Compound; Space group; Case; Method; Remark; Result
AuAg₃In₈; Pm3̄m; -; r²SCAN; -; E_form -0.12 eV atom⁻¹
KBr3; P-1; (001) surface, 14.0 Å film; PBEsol; -; "mean distance to the closest neighbouring atom 2.729 Å; geometric slab thickness excluding atomic radii 12.73 Å; shortest interatomic distance d_min 2.522 Å"
CoMg₂In₂; P4/mmm; -; HSE06; -; mean atomic volume 22.7 A^3/atom
Rh₂Sn₃; P6₃/mmc; -; PET-MAD-S 1.6 (machine-learned potential); -; bulk modulus B0 111 GPa
CoPtF₆; P3̄1c; -; r2SCAN+rVV10; -; E_form -1.85 eV atom⁻¹
Ta2CrFe3; R-3m; -; LDA; -; magnetic moment 0.05 μ_B/atom
weberite-type La₃NbO₇; Pnma; Sr atom occupying a La lattice site (6-fold site), on 1 of 12 sublattice sites; RS-DDH; doubtful; total magnetic moment per cell 1 μ_B
Zn₃Se₂Te; I4̄m2; -; MACE-MPA-0 (machine-learned potential); -; bulk modulus B0 51 GPa
Bi₂Pt₂O₇; Fd3̄m; Al atom occupying a Pt lattice site, on 1 of 8 sublattice sites; r²SCAN; -; "lattice parameter along the a axis 10.37 Å; average bond length at the dopant site (6 nearest neighbors) 1.957 Å; relative change in volume per atom -1.451 %"
Zn₃Mo₂O₉; P2₁/m; P atom occupying an O lattice site (site 5 of 7), on 1 of 36 sublattice sites; AM05; doubtful; calculated maximum gap around the Fermi energy 1.546 eV
Fr3Y2LuS6; C2/m; -; HSE06; -; calculated Eg 3.02 eV
InGeGaTe3; P3m1; Zn substituting for Ga, 1 in 4; r²SCAN; -; "lattice parameter along the a axis 4.265 Å; unit cell dimension c 10.35 Å; average bond length at the dopant site (6 nearest neighbors) 2.928 Å; relative change in volume per atom -0.550 %"